Calculated properties

| compound | case | method | remark | shear domain-wall energy per unit length in the FK model [eV/nm] | tensile-type domain boundary energy (Frenkel-Kontorova) [eV/nm] | tensile domain wall width (Frenkel-Kontorova model) [nm] |
|---|---|---|---|---|---|---|
| a parallel bilayer of H-MoTe2 sliding from AbA BcB to AbA CaC stacking | at -2% biaxial strain, sites lettered from the bottom, anions in capitals | r2SCAN+rVV10 | not checked against measurements | 0.855 | 1.362 | 6.45 |
| a parallel bilayer of BN sliding from Ab Bc to Ab Ca stacking | sites lettered from the bottom, anions in capitals | rev-vdW-DF2 | not checked against measurements; sensitive to the choice of valence shells | 0.703 | 1.125 | 11.13 |
| bilayer α-In2Se3 (tetrahedral sides facing away from each other) sliding from AbBcA BaCcB to AbBcA CbAaC stacking | under a vertical pressure of 0.5 GPa, sites lettered from the bottom, anions in capitals | optB86b-vdW | not checked against measurements; a layer's own planes slip at some shifts, so it may keep its form only by symmetry; sensitive to the choice of valence shells | 0.754 | 1.372 | 5.18 |
| an antiparallel bilayer of SnS2 sliding from AbC AcB to AbC BaC stacking | under a vertical pressure of 8 GPa, sites lettered from the bottom, anions in capitals | r2SCAN+rVV10 | not checked against measurements | 1.635 | 2.660 | 2.78 |
| R-type MoS2 homobilayer switching from AbA BcB to AbA CaC stacking by interlayer sliding | at -1% biaxial strain, sites lettered from the bottom, anions in capitals | optB86b-vdW | not checked against measurements; sensitive to the choice of valence shells | 0.956 | 1.542 | 6.61 |
| R-type WSe2 homobilayer switching from AbA BcB to AbA CaC stacking by interlayer sliding | under a vertical pressure of 1 GPa, sites lettered from the bottom, anions in capitals | optB86b-vdW | not checked against measurements; sensitive to the choice of valence shells | 1.112 | 1.737 | 5.46 |
| antiparallel bilayer ZrSe2 sliding from AbC AcB to AbC BaC stacking | sites lettered from the bottom, anions in capitals | optB86b-vdW | not checked against measurements; sensitive to the choice of valence shells | 0.617 | 0.971 | 6.86 |
| R-type MoSe2 homobilayer switching from AbA BcB to AbA CaC stacking by interlayer sliding | at -4% biaxial strain, sites lettered from the bottom, anions in capitals | r2SCAN+rVV10 | not checked against measurements | 0.923 | 1.470 | 7.73 |
| an antiparallel bilayer of PtS2 sliding from AbC AcB to AbC BaC stacking | at +2% biaxial strain, sites lettered from the bottom, anions in capitals | r2SCAN+rVV10 | not checked against measurements | 0.975 | 1.566 | 5.22 |
| antiparallel bilayer HfSe2 sliding from AbC AcB to AbC BaC stacking | at +4% biaxial strain, sites lettered from the bottom, anions in capitals | rev-vdW-DF2 | not checked against measurements; sensitive to the choice of valence shells | 0.618 | 0.921 | 6.40 |
| R-type (parallel) bilayer InSe sliding from the AbbA BccB state to the AbbA CaaC state | under a vertical pressure of 1 GPa, sites lettered from the bottom, anions in capitals | DFT (LDA) | not checked against measurements | 0.860 | 1.439 | 4.32 |
| an antiparallel bilayer of PtSe2 sliding from AbC AcB to AbC BaC stacking | at -2% biaxial strain, sites lettered from the bottom, anions in capitals | DFT (LDA) | not checked against measurements | 0.976 | 1.678 | 4.19 |